First-principles data

compound, symmetry, case, method, remark, result
Fe10GaB3, Fm-3m, -, DFT-r2SCAN, -, minimum site-exchange energy of two unlike atoms 0.66 eV
Ba3Sc2Te2O12 (11-20) surface, P-6m2, -, DFT-r2SCAN, -, surface formation energy 0.8 J/m^2
La24MnPdCu22Bi32, I-4, -, r2SCAN+rVV10, -, V/N 25 Å³/atom
TiTaFe4Al2, P4/mmm, (112) surface, DFT-r2SCAN, -, vacuum work function 4.6 eV
Y2Te2S, R-3m, -, DFT-HSE06, -, calculated minimum vertical gap between the valence and conduction bands 1.53 eV; calculated Eg (with SOC) 0.63 eV
W2C, Pnnm, (111) surface, DFT-r2SCAN, -, surface formation energy 2.8 J/m^2
LiZr2Pd2, I4/mmm, -, DFT-r2SCAN, -, theoretical density 7.62 g cm⁻³; energy above the convex hull of competing phases 2 meV/atom; cohesive energy Ec 4.78 eV/atom; density of states at the Fermi level 0.31 per eV per atom
CsInB2N2, P-6m2, -, r2SCAN+rVV10, -, theoretical density 3.74 g cm⁻³; energy above the convex hull of competing phases 44 meV/atom; cohesive energy Ec 5.25 eV/atom; density of states at the Fermi level 0.19 per eV per atom
SrSmInSeS3, Pnma, -, r2SCAN+rVV10, -, rigidity modulus 35 GPa; Young's modulus (Y) 90 GPa
LiBC8, C2/m, -, DFT-r2SCAN, -, theoretical density 2.01 g cm⁻³; energy above the convex hull of competing phases 39 meV/atom; cohesive energy Ec 6.96 eV/atom; density of states at the Fermi level 0.01 per eV per atom
PtAlF7, P21/c, -, r2SCAN+rVV10, -, bulk modulus B 40 GPa
AgCd2InSe4, I-42m, -, HSEsol, -, formation energy -0.6 eV/atom
Bi30MoSbSe40S8, P1, -, r2SCAN+rVV10, the magnetic order is undecided, magnetic moment per atom 0.0 μB per atom
CdZn3SeS3, Cm, -, DFT-HSE06, -, calculated minimum vertical gap between the valence and conduction bands 2.66 eV
Ca2BiRu2O7 (011) surface, Cmc2_1, -, r2SCAN+rVV10, -, surface formation energy 1.3 J/m^2
TbIrSe3, Pnma, -, DFT-HSE06, 4f levels left out, calculated bandgap 1.0 eV